Simulation summary

We ran PBEsol+DMFT on CrMnSb2O8 (space group Cmmm) ([010]–[100] shear strain: +2.25%) and found that its largest screened d-shell local moment in the paramagnetic phase is 3.881 μ_B and its instantaneous d-shell moment (maximum over sites) is 3.953 μ_B.
When Hf5CoZn4 (space group P4/mmm) is calculated with PBEsol+DMFT, the largest screened d-shell local moment in the paramagnetic phase is 0.410 μ_B, the instantaneous d-shell moment (maximum over sites) is 1.500 μ_B and the mass enhancement factor is 1.145.
When Fe4CoPdNi2 (space group I4/mmm) is calculated with PBEsol+DMFT, the largest screened d-shell local moment in the paramagnetic phase is 2.199 μ_B and the instantaneous d-shell moment (maximum over sites) is 2.569 μ_B.
When GdCoGe3 (space group Pmn2_1) is calculated with PBEsol+DMFT, the largest screened d-shell local moment in the paramagnetic phase is 0.072 μ_B, the instantaneous d-shell moment (maximum over sites) is 1.349 μ_B and the mass enhancement factor is 1.115.
When Hf2FeIr3 (space group Cmmm) (+0.75% uniaxial strain along [001]) is calculated with PBEsol+DMFT, the largest screened d-shell local moment in the paramagnetic phase is 1.801 μ_B and the instantaneous d-shell moment (maximum over sites) is 2.310 μ_B.
When Co3Ru3Al5Ge (space group Cmm2) is calculated with PBEsol+DMFT, the largest screened d-shell local moment in the paramagnetic phase is 0.161 μ_B, the instantaneous d-shell moment (maximum over sites) is 1.377 μ_B and the mass enhancement factor is 1.276.
We ran PBEsol+DMFT on Ag2CuF4 (space group Cmce) and found that its largest screened d-shell local moment in the paramagnetic phase is 0.938 μ_B and its instantaneous d-shell moment (maximum over sites) is 0.981 μ_B.
When Mg2Co10As3P (space group C2) is calculated with PBEsol+DMFT, the largest screened d-shell local moment in the paramagnetic phase is 0.725 μ_B, the instantaneous d-shell moment (maximum over sites) is 1.537 μ_B and the mass enhancement factor is 1.820.
When HfTiVSe6 (space group Cm) (ε = +3% along [010], all other strain components zero) is calculated with PBEsol+DMFT, the largest screened d-shell local moment in the paramagnetic phase is 1.300 μ_B, the instantaneous d-shell moment (maximum over sites) is 2.075 μ_B and the mass enhancement factor is 2.020.
We ran PBEsol+DMFT on RhNi3Cu4 (space group I4/mmm) (at 15 GPa) and found that its largest screened d-shell local moment in the paramagnetic phase is 0.309 μ_B, its instantaneous d-shell moment (maximum over sites) is 1.125 μ_B and its mass enhancement factor is 1.720.
When SiMnSe4 (space group C2/m) (under biaxial strain of +1% in the (100) plane, other dimensions fixed) is calculated with PBEsol+DMFT, the largest screened d-shell local moment in the paramagnetic phase is 3.166 μ_B and the instantaneous d-shell moment (maximum over sites) is 3.398 μ_B.
We ran PBEsol+DMFT on Mg4Mn3S6Se (space group R3m) (on the lattice of Mg4Hg3S6Se) and found that its largest screened d-shell local moment in the paramagnetic phase is 4.830 μ_B and its instantaneous d-shell moment (maximum over sites) is 4.847 μ_B.
When V2MoTe6 (space group P-1) is calculated with PBEsol+DMFT, the largest screened d-shell local moment in the paramagnetic phase is 1.088 μ_B, the instantaneous d-shell moment (maximum over sites) is 2.175 μ_B and the mass enhancement factor is 1.817.
When Cu2AuGaSe4 (space group I-42m) (biaxial ε∥ = -1%, (100) plane) is calculated with PBEsol+DMFT, the largest screened d-shell local moment in the paramagnetic phase is 0.015 μ_B, the instantaneous d-shell moment (maximum over sites) is 0.375 μ_B and the mass enhancement factor is 1.004.
When Heusler MnCo2Si (space group Fm-3m) is calculated with PBEsol+DMFT, the largest screened d-shell local moment in the paramagnetic phase is 3.275 μ_B and the instantaneous d-shell moment (maximum over sites) is 3.481 μ_B.
When Co2WSi3 (space group P-4m2) is calculated with PBEsol+DMFT, the largest screened d-shell local moment in the paramagnetic phase is 0.024 μ_B and the instantaneous d-shell moment (maximum over sites) is 1.352 μ_B.
We ran PBEsol+DMFT on Ti8Co7Ir (space group I4/mmm) (at 16 GPa) and found that its largest screened d-shell local moment in the paramagnetic phase is 0.576 μ_B, its instantaneous d-shell moment (maximum over sites) is 1.617 μ_B and its mass enhancement factor is 1.590.
We ran PBEsol+DMFT on W3VTe8 (space group P-6m2) and found that its largest screened d-shell local moment in the paramagnetic phase is 0.764 μ_B, its instantaneous d-shell moment (maximum over sites) is 2.010 μ_B and its mass enhancement factor is 1.632.
We ran PBEsol+DMFT on CsCr5Se8 (space group C2/m) (at 1 GPa) and found that its largest screened d-shell local moment in the paramagnetic phase is 3.198 μ_B and its instantaneous d-shell moment (maximum over sites) is 3.409 μ_B.
We ran PBEsol+DMFT on Ti2Nb3CrN6 (space group P3m1) (lattice parameters set to Hf2Nb3CrN6 values) and found that its largest screened d-shell local moment in the paramagnetic phase is 2.405 μ_B and its instantaneous d-shell moment (maximum over sites) is 2.761 μ_B.
We ran PBEsol+DMFT on Zr2Co3NiSi4 (space group P-4m2) and found that its largest screened d-shell local moment in the paramagnetic phase is 0.355 μ_B, its instantaneous d-shell moment (maximum over sites) is 1.383 μ_B and its mass enhancement factor is 1.365.
We ran PBEsol+DMFT on gamma-Ni (-1.5% [111] uniaxial strain) and found that its largest screened d-shell local moment in the paramagnetic phase is 0.313 μ_B, its instantaneous d-shell moment (maximum over sites) is 1.038 μ_B and its mass enhancement factor is 2.217.
We ran PBEsol+DMFT on TaNi3 (space group Pmmn) (+1% uniaxial strain along [100]) and found that its largest screened d-shell local moment in the paramagnetic phase is 0.069 μ_B, its instantaneous d-shell moment (maximum over sites) is 1.036 μ_B and its mass enhancement factor is 1.268.
We ran PBEsol+DMFT on Zn2SbTi3O8 (space group R-3m) and found that its largest screened d-shell local moment in the paramagnetic phase is 0.327 μ_B, its instantaneous d-shell moment (maximum over sites) is 1.341 μ_B and its mass enhancement factor is 1.580.